Simulation summary

Formula  Space group  Case  Theory  Remark  Result
TaWNb2Si4As4  I4mm  -  HSE06 hybrid DFT  -  density of states within about 0.4 eV of the Fermi level 0.211 states/eV per atom
CoAg  R-3m  spins alternating (0001) planes  HSE06 hybrid DFT  doubtful: the cells may be in different spin or electronic states, so their differences needn't come from the stated change  density of states within about 0.4 eV of the Fermi level 0.335 states/eV per atom; largest spin moment on one atom 1.963 μB
Cr2MoNb2N5  P1  -  DFT (PBEsol)  -  density of states within about 0.4 eV of the Fermi level 0.463 states/eV per atom; spin polarisation near the Fermi level 15.46 %; largest spin moment on one atom 2.058 μB
Y3As4  I-43d  -  BLYP  -  density of states within about 0.4 eV of the Fermi level 0.636 states/eV per atom
V10CuAu  C2/m  +3% shear strain between [010] and [100]  r2SCAN meta-GGA  -  density of states within about 0.4 eV of the Fermi level 1.019 states/eV per atom; energy relative to the unstrained cell 2.471 meV/atom; shear stress 1.986 GPa
Ba3La6CoCu2  P-31m  P-31m order with 67% unlike pairs  HSEsol  -  density of states within about 0.4 eV of the Fermi level 1.302 states/eV per atom
Mn3Hg3S4Te2  P3m1  on the lattice of Zn3Hg3S4Te2  optPBE-vdW  -  density of states within about 0.4 eV of the Fermi level 0.325 states/eV per atom; spin polarisation near the Fermi level -64.94 %; largest spin moment on one atom 4.304 μB
Nb10Pb7  P-31m  -  r²SCAN+SOC  -  density of states within about 0.4 eV of the Fermi level 0.601 states/eV per atom
Ni2In-type Mn2Sn  P6_3/mmc  no spin  vdW-DF-C09  -  density of states within about 0.4 eV of the Fermi level 2.208 states/eV per atom
HfTiAg10  I4/mmm  +0.5% uniaxial strain along [001]  BEEF-vdW  -  density of states within about 0.4 eV of the Fermi level 0.582 states/eV per atom
Ir7Ge3Si  P-6m2  on the lattice of Pt7Ge3Si  r2SCAN meta-GGA  -  density of states within about 0.4 eV of the Fermi level 0.711 states/eV per atom
Ba3Cu4Sb4  C2/m  at 8 GPa  r2SCAN meta-GGA  -  density of states within about 0.4 eV of the Fermi level 0.211 states/eV per atom